DFT results

With HSE06 on r²SCAN geometries, we obtain for a Ga atom (bonded to 4 O; 3.91 Å from the defect) at interstitial H (charge -1; as H on metal; nearest metals In at 1.8 Å, In at 1.9 Å, Ga at 3.1 Å, In at 3.2 Å and In at 3.4 Å) in a-InGaO (In:Ga = 3:1) (remark: such values missed their lab check; a learned potential made the glass; usually not the lowest form at this charge; includes a lasting rearrangement of the glass) a ⁷¹Ga QCC (C_Q) of 18.2 MHz.

With r²SCAN-D4//ωB97X-D3(BJ), we obtain for the gas-phase reaction of Ni(CO)3 with CH3CH2I giving the oxidative-addition product Ni(C2H5)I(CO)3 (remark: the same calculation in ωB97M-V missed its lab check on activation energies; backside and radical paths weren't searched) a ΔH‡ (298 K, singlet path, vs. separated reactants) of 67.7 kJ mol⁻¹.

Calculations on a Nb-on-Mo substitution (Nb_Mo) in 2H-molybdenum(IV) telluride with DD-RSH-CAM (remark: this method missed its lab check) yield a max. stable charge state q of 0.00 e and a lowest stable net charge of -1 e.

With r²SCAN+rVV10, we obtain for a wurtzite Al0.67Sc0.33N(0001) slab between two TiN(001) contacts held at equal potential (8 cation layers thick, ordered alloy with zigzag minority-cation chains, rocksalt TiN strained to match the film, abrupt interfaces, single domain, layers numbered from the interface the polarization points away from) (remark: not checked against measurements; the electrode is strained by up to 5.6%) an out-of-plane polar cation–anion displacement in cation layer 1 of 0.46 Å, an out-of-plane polar cation–anion displacement in cation layer 2 of 0.47 Å, an out-of-plane polar cation–anion displacement in cation layer 3 of 0.46 Å, an out-of-plane polar cation–anion displacement in cation layer 4 of 0.46 Å, an out-of-plane polar cation–anion displacement in cation layer 5 of 0.46 Å and an out-of-plane polar cation–anion displacement in cation layer 6 of 0.46 Å.

Calculations on CoSi2 [Fm-3m] (fluorite-type structure, in compression along [100], other stresses relaxed) with r2SCAN (remark: past the first instability in r2SCAN) yield a lateral strain in the [010] direction at 26% axial compression of 11.2 %, a lateral strain in the [010] direction at 28% axial compression of 12.7 % and a lateral strain in the [010] direction at 30% axial compression of 14.4 %.

Calculations on the reaction Ir(MeCp)* → Ir* + (MeCp)* on Ir(211) with rev-vdW-DF2 (remark: this method missed its lab check; DFT didn't follow the whole path; the saddle is mainly another motion than the bond's breaking) yield a forward activation barrier from the adsorbed reactant of 1.41 eV.

With ωB97M-V//ωB97X-D3(BJ), we obtain for gaseous AlMe2(CH2Ph) (name: (benzyl)dimethylaluminium) (remark: not checked against measurements) an EA_ad of 0.09 eV and a vertical detachment energy (VDE) of the anion of 0.82 eV.

Calculations on the Ti + Lu system (two neutral atoms in free space) (lowest-lying state found, unrestricted orbitals) with scalar-relativistic r²SCAN yield a ⟨S²⟩ at 0.3 Å of 0.75, a ⟨S²⟩ at 0.35 Å of 0.89, a ⟨S²⟩ at 0.4 Å of 0.80, a ⟨S²⟩ at 0.45 Å of 0.77, a ⟨S²⟩ at 0.5 Å of 0.76 and a ⟨S²⟩ at 0.6 Å of 0.76.

Calculations on the gas-phase ion-pair formation e⁻ + TaHCl → TaH⁺ + Cl⁻ + e⁻ with ωB97M-V//ωB97X-D3(BJ) (remark: not checked against measurements; a ground state's spin is unsure) yield a thermodynamic threshold (T = 0 K) of 8.46 eV.

Calculations on a surface Hf atom (bonded to 6 O, and to Cl of the adsorbate; 1.9 Å below the adsorbate-free surface's top heavy atom; one of 2 alike) beside the adsorbed product of the step O-H* + Si2Cl6 → O-Si(SiCl3)Cl2* + HCl (SiCl3 = trichlorosilyl) on hydroxylated monoclinic HfO2(-111) surface (2.3 terminal OH/nm², 2.3 bridging OH/nm²) (adsorbed at an areal density of 0.76/nm²) with r²SCAN ΔSCF on r²SCAN+rVV10 geometries (remark: its lab check passed, but had no case like this; the product may have lower forms; less sure, as electrons probably drifted into a level that the hole pulls down; less sure for a transition metal in a compound) yield a Hf 4f7/2 core-level shift with respect to the substrate line of 0.18 eV and a ΔBE_final(Hf 4f7/2) vs. substrate peak of 0.01 eV.

With r²SCAN-D4//ωB97X-D3(BJ), we obtain for gaseous ZrF2(NMe2)2 (name: bis(dimethylamido)difluorozirconium) (remark: not checked against measurements) an IE_v of 7.98 eV and an adiabatic ionization potential of 7.30 eV.

With r²SCAN+rVV10, we obtain for germanium-doped ZrO2 in the polar Pca2_1 phase, Ge on 6.25% of cation sites ((001) film, equibiaxial strain -2%, one SQS realization, cell contents Zr30Ge2O64) a mass density of 6.159 g cm⁻³ and an effective polar phonon frequency of 312 1/cm.